* HCO adsorbed on O-precovered Rh(111) with 7.9 O atoms per nm², 1.01 nm² of surface per periodic cell: rev-vdW-DF2 (remark: the layer rearranges into a higher form than its reference, and a lower one may exist; the search may have missed a lower arrangement of the layer) shortest C-Rh distance (adsorbate C, surface Rh) 1.94 Å, shortest O-Rh distance (adsorbate O, surface Rh) 2.17 Å, d(C–H) in the adsorbate 1.11 Å, d(C–O) in the adsorbate 1.24 Å